## SrGeTeS6 (P-31m)
r²SCAN results
configurational energy (P312 ordering taken as zero): 85.01 meV atom⁻¹

## Pt5NiGe2Si (Pm)
GGA-PBEsol results
density of states within about 0.2 eV of the Fermi energy: 0.255 states/eV per atom

## SbGa2P2As (Imm2)
GGA-PBEsol results
cell volume per atom: 24.2 Å³/atom

## ordered Mg₀.₅Hg₀.₅O (P3m1, #156)
GGA-PBEsol results
remark: doubtful
transverse sound velocity v_t of the polycrystalline aggregate: 1.482 km s⁻¹
θ_D from elastic constants: 206.4 K

## ordered Mg₀.₅Zn₀.₅S₀.₅Se₀.₅ (P3m1, #156)
GGA-PBE results
electron effective mass: 0.20 m_0

## TiCrS₄ (Cmmm, #65)
GGA-PBE results
ΔE_f: -0.80 eV/atom

## ScNbO4 (P-4m2)
MACE-MPA-0 (machine-learned potential) results
cell volume per atom: 10.9 Å³/atom

## Mo4SSe7 (Cm), +2.4% biaxial strain in the (100) plane, other dimensions held
LDA results
orientationally averaged effective hole mass (harmonic average): 0.757 m_0

## rutile SnO₂ (P4₂/mnm, #136), uniaxially strained by +1.5% along [001]
revPBE results
lowest zone-center optical phonon frequency (negative if imaginary): 65.71 cm-1

## hcp Fe
PET-MAD-S 1.6 (machine-learned potential) results
G_H: 158.8 GPa
Hill-averaged Young's modulus: 398.0 GPa
C11: 490.7 GPa
C12: 154.3 GPa
C13: 144.5 GPa
C33: 550.3 GPa
experiment: Fe (bcc, Im-3m): Young's modulus = 200 GPa (298 K); Fe (α, bcc, Im-3m): shear modulus = 84 GPa

## CuNaRbBr₄ (I-4m2, #119)
GGA-PBEsol results
density of states within about 0.2 eV of the Fermi energy: 0.396 states/eV per atom
degree of spin polarisation around E_F: 14.28 %
largest atomic spin magnetic moment: 0.198 μ_B

## Ni₂CoRu (Cc, #9), uniaxially strained by -1.2% along [100]
r²SCAN results
net spin moment: 1.01 μB/atom